Calculated properties

DFT (LDA) run on BeAu₄S₆ (space group R3̄m) finished: DOS within ~0.4 eV of E_F = 0.339 states/eV per atom
LAK run on CdGeS₂ (space group I4/mcm) finished: DOS within ~0.4 eV of E_F = 0.249 states/eV per atom
DFT (r2SCAN) run on Pb3HfNb2O9 (space group P4/mmm), at 10 GPa finished: DOS within ~0.4 eV of E_F = 0.271 states/eV per atom
DFT (PBEsol) run on MgAs2O5 (space group Cmcm) (remark: doubtful) finished: DOS within ~0.4 eV of E_F = 0.180 states/eV per atom
DFT (PBE) run on ordered PtGe₀.₂₅Si₀.₇₅ (space group Cmc2₁) finished: DOS within ~0.4 eV of E_F = 0.255 states/eV per atom
rev-vdW-DF2 run on HfMoSe₄ (space group P3̄m1) finished: DOS within ~0.4 eV of E_F = 0.183 states/eV per atom
DFT (PBE) run on NbRuS₄ (space group P2₁/c), 5 GPa finished: DOS within ~0.4 eV of E_F = 0.550 states/eV per atom
DFT (LDA) run on VMo₃Te₂S₆ (space group Pm), uniaxial [100] strain of +1.6% finished: DOS within ~0.4 eV of E_F = 0.396 states/eV per atom, strain energy E_s = 2.790 meV per atom, σ_uniaxial (tensile > 0) = 2.593 GPa
PBE+D3(BJ) run on NbWMo₂Se₈ (space group Imm2), -1.5% equibiaxial strain in (010) (remark: doubtful) finished: DOS within ~0.4 eV of E_F = 0.277 states/eV per atom
DFT (PBEsol) run on Si3C2Ge (space group P3m1) finished: DOS within ~0.4 eV of E_F = 0.173 states/eV per atom
DFT (r2SCAN) run on CsGa7 (space group R-3m) finished: DOS within ~0.4 eV of E_F = 0.177 states/eV per atom
AM05 run on Ta5Ge3 (space group I4/mcm) finished: DOS within ~0.4 eV of E_F = 0.390 states/eV per atom
DFT (PBEsol) run on InGaNAs (space group Cm) finished: DOS within ~0.4 eV of E_F = 0.143 states/eV per atom
DFT (PBEsol) run on NbAsP (space group Cm), uniaxial [010] strain of -2.25% finished: DOS within ~0.4 eV of E_F = 0.162 states/eV per atom, strain energy E_s = 6.064 meV per atom, σ_uniaxial (tensile > 0) = -4.941 GPa
r²SCAN+D3(BJ) run on WTe2 (space group Pmn21), -2% uniaxial strain along [010] finished: DOS within ~0.4 eV of E_F = 0.199 states/eV per atom, strain energy E_s = 5.145 meV per atom, σ_uniaxial (tensile > 0) = -3.281 GPa
DFT (PBEsol) run on Y₄Al₄Ge₃Si (space group Amm2), +3% equibiaxial strain in (001) finished: DOS within ~0.4 eV of E_F = 0.324 states/eV per atom, strain energy E_s = 18.34 meV per atom, average in-plane stress (tensile positive) = 4.834 GPa
optB88-vdW run on VNbMo₂O₁₀ (space group P4mm) (remark: doubtful) finished: DOS within ~0.4 eV of E_F = 0.244 states/eV per atom, spin polarization near E_F = -10.61 %
DFT (PBEsol) run on Hf₂ZrCN₂ (space group C2), Imm2-ordered finished: DOS within ~0.4 eV of E_F = 0.251 states/eV per atom
DFT (LDA) run on Sc₆C₅N (space group C2/m) finished: DOS within ~0.4 eV of E_F = 0.586 states/eV per atom
DFT (LDA) run on HfNbSi₂C₄ (space group P3m1), uniaxial [0001] strain of +1.5% finished: DOS within ~0.4 eV of E_F = 0.269 states/eV per atom
DFT (PBEsol) run on klockmannite CuSe (space group P63/mmc), +1% uniaxial strain along [0001] finished: DOS within ~0.4 eV of E_F = 0.327 states/eV per atom, strain energy E_s = 0.731 meV per atom, σ_uniaxial (tensile > 0) = 1.274 GPa
DFT (r2SCAN) run on HfZr₃Nb₂N₆ (space group P3m1) finished: DOS within ~0.4 eV of E_F = 0.372 states/eV per atom
DFT (PBEsol) run on RhCo₁₁ (space group Pmm2) (remark: doubtful) finished: DOS within ~0.4 eV of E_F = 1.061 states/eV per atom
AM05 run on LiNiI₄, 2D form finished: DOS within ~0.4 eV of E_F = 0.912 states/eV per atom
DFT (LDA) run on B2 MgSc, CsCl-type before relaxation finished: DOS within ~0.4 eV of E_F = 1.136 states/eV per atom
DFT (LDA) run on MgZn4O8 (space group F-43m), on the lattice of MgMn4O8 (remark: doubtful) finished: DOS within ~0.4 eV of E_F = 1.106 states/eV per atom
DFT (PBE) run on perovskite LaVO₃ (space group Pnma), (110)-layered antiferromagnetic order (remark: doubtful) finished: DOS within ~0.4 eV of E_F = 0.613 states/eV per atom
DFT (PBEsol) run on Sr₂RuSnO₆ (space group I4/m) finished: DOS within ~0.4 eV of E_F = 0.364 states/eV per atom, spin polarization near E_F = -81.16 %, highest spin magnetic moment among all atomic sites = 1.376 Bohr magnetons
GFN1-xTB (tight binding) run on GaB₅N₄As₂ (space group P3m1), 8 GPa finished: DOS within ~0.4 eV of E_F = 0.098 states/eV per atom
DFT (PBEsol) run on ZrTi₂N₃ (space group P2/m), uniaxial [010] strain of +1.2% finished: DOS within ~0.4 eV of E_F = 0.408 states/eV per atom, strain energy E_s = 1.725 meV per atom, σ_uniaxial (tensile > 0) = 4.680 GPa
AM05 run on MnP-type PdSi finished: DOS within ~0.4 eV of E_F = 0.285 states/eV per atom
DFT (PBEsol) run on Sc₂FeO₃S (space group P6̄m2), spin-paired calculation finished: DOS within ~0.4 eV of E_F = 0.763 states/eV per atom, total energy with respect to the ferromagnetically initialised solution = 1175 meV per Fe atom